DFT results

crystal  symmetry  system  functional  remark  result  experiment
Ni2Al3  P-3m1  (11-21) surface, outer planes as cut: Ni/Al/Al/Ni at depths of 0.0/0.4/0.9/1.3 Å, axes: 4.0 × 4.0 × 4.9 Å  optB88-vdW//rev-vdW-DF2  not checked against measurements  surface energy (at mid-range chemical potentials) 2.1 J/m²  -
amorphous indium-zinc oxide (1:3 In:Zn)  -  Zn atom (bonded to 4 O; 3.42 Å from the defect) at interstitial H (charge -1; as a hydroxyl; nearest metals Zn at 2.3 Å, Zn at 2.4 Å, Zn at 2.5 Å, Zn at 2.7 Å and Zn at 2.9 Å)  LAK on r²SCAN geometries  such values missed their lab check; a learned potential made the glass; it may ionize in a larger cell; metals trap two of the electrons, and in HSE06 such forms are almost never as stable as charge +1; includes a lasting rearrangement of the glass  quadrupole coupling C_Q of ⁶⁷Zn 35.8 MHz  -
SiOCN (amorphous, 11 at% H, model formula Si₄₀O₄₀N₁₈C₁₀H₁₄)  -  reaction Si-N + H2 → Si-H + H-N of one molecule with one Si-N bond, at one 1.74 Å bond picked for a low transition state, with the attacked Si bonded to 1 O, 1 N and 2 C, and the leaving N to 1 H and 2 Si at angles of 113° and 121° to the bond  r²SCAN on r²SCAN+rVV10 geometries  the same calculation in r2SCAN+rVV10 missed its lab check on reaction energies; the glass is a bond-switching model  reaction energy (from the free gas and the empty glass, negative if favourable) 0.85 eV  -
a rearranged form of bare β-Ga2O3(010), after adsorbing 7.3 HF per nm²  -  1.37 nm² cell  r²SCAN+rVV10  a rebuilt layer, which a real surface needn't reach; from a provisional projection  mean F-Ga ICOHP (added F bonded to 1 Ga) -6.53 eV; mean F-Ga bond order ICOBI (added F bonded to 1 Ga) 0.58  -
gaseous IrMe(CO)3  -  name: tricarbonyl(methyl)iridium  ωB97M-V//ωB97X-D3(BJ)  -  Ir 5d share of the orbital emptied by vertical ionization 78 %; Ir 6s share of the orbital emptied by vertical ionization 18 %; root-mean-square radius of the orbital emptied by vertical ionization 1.2 Å  -
palladium silicide (Pd₂Si)  P-62m  (10-11) slab, outer planes as cut: Si/Pd/Pd/Pd at depths of 0.0/0.2/0.7/1.0 Å  optB88-vdW//rev-vdW-DF2  not checked against measurements  work function 4.9 eV  Pd2Si (P-62m): work function = 5.1 eV (approximate mid-value of reported values)
carbon (C)  Fd-3m  pure shear stress on the (111) plane in the [-1-12] direction  r2SCAN  not checked against measurements; the crystal gives way abruptly  engineering shear strain at the peak stress 27.6 %  -
hexagonal lanthanum oxide  P-3m1  substitutional Mn on the La site (Mn_La), overall spin moment 3 μB when the defect charge is +1, 4 μB when it is 0, metastable arrangement when it is +1  DD-r²SCAN  one charge is never the lowest (negative U); may be a broken-symmetry spin state  mass-weighted displacement ΔQ between the charge states (+1/0) 3.62 amu^½ Å; largest displacement of an atom between the charge states (+1/0) 0.19 Å  -
zinc-blende boron arsenide  -  substitutional Hf on the B site (Hf_B), 1×10²⁰ cm⁻³ defects in the +1 charge state, Hf displaced from the lattice site on relaxation, without phonon–carrier scattering  HSE06 (partly with r²SCAN force constants) + T-matrix and Boltzmann transport  the same calculation in r2SCAN missed its lab check on dopants that give free carriers; from a small supercell, whose images affect the defect strongly  mean phonon-defect scattering rate from the mass change alone (1.5 THz) 1.6 ns⁻¹; mean phonon-defect scattering rate from the mass change alone (2 THz) 7.8 ns⁻¹; mean phonon-defect scattering rate from the mass change alone (3 THz) 200 ns⁻¹; mean phonon-defect scattering rate from the mass change alone (4 THz) 100 ns⁻¹; mean phonon-defect scattering rate from the mass change alone (6 THz) 41 ns⁻¹; mean phonon-defect scattering rate from the mass change alone (8 THz) 67 ns⁻¹  -
pristine (110) facet of W  -  ordered monolayer of the carboxylic acid C9H18O2 (R-COOH → RCOO* + ½ H2, R = octyl), coverage 3.54 molecules nm⁻², 1 per surface cell  BEEF-vdW on rev-vdW-DF2 geometries  not checked against measurements  work function of the uncoated surface 5.06 eV  -
conversion of [Zn(H₂O)₆]²⁺ to dissolved [Zn(C₆H₄O₂)(H₂O)₄] in water with uptake of one C₆H₄O₂²⁻ and loss of 2 H₂O  -  ligand, in any protonation state: catecholate  r²SCAN-D4/SMD//B3LYP-D4 with 12 explicit outer waters  the same calculation in ωB97M-V/SMD missed its lab check; the method's mean absolute error on like measurements is 1.9 log units  log10 of the binding constant at 25 °C 11.6  -
the aqueous cleavage of the Ge-O bond of Ge(OH)3-OGe(OH)3 (a cluster model of GeO2) by H2O2 (keeping its O-O bond)  -  3 further explicit waters, etchant at 1 mol/L, associative path  r²SCAN-D4/SMD//B3LYP-D4  this method missed its lab check; the change with temperature is unreliable  log10 of the Eyring rate per bond in s⁻¹ (80 °C, 1 mol/L of etchant) 5.9  -